compound & symmetry & case & theory & result \\
\hline
orthorhombic BiSbSc8Te6 & Fmm2 & under uniaxial strain of +1% in the [010] direction & DFT (r2SCAN) & first-shell Bi bond distance (max.) 2.979 Å; ⟨ε_⊥⟩ -0.396 % \\
orthorhombic Ba5Bi4 & Cmce & under 1 GPa pressure & DFT (r2SCAN) & first-shell Bi bond distance (max.) 3.579 Å; dilatation ΔV/V -3.345 % \\
orthorhombic BiPSr2Zn & Cmc21 & under 8 GPa pressure & DFT (r2SCAN) & first-shell Bi bond distance (max.) 3.300 Å; dilatation ΔV/V -13.77 % \\
α-Bi2O3 & P21/c & -2% uniaxial strain along [100] & DFT (r2SCAN) & first-shell Bi bond distance (max.) 2.756 Å; ⟨ε_⊥⟩ 0.890 % \\
monoclinic BaBiO3 & C2/m & under uniaxial strain of +4.5% in the [001] direction & DFT (r2SCAN) & first-shell Bi bond distance (max.) 2.341 Å; ⟨ε_⊥⟩ -1.320 % \\
Sc8AsPBi6 & Immm & -0.5% biaxial strain in the (100) plane & DFT (r2SCAN) & first-shell Bi bond distance (max.) 3.087 Å; lattice strain Δd/d_0 of the (100) planes 0.370 % \\
orthorhombic Bi2S3 & Pccn & - & DFT (r2SCAN) & first-shell Bi bond distance (max.) 3.515 Å \\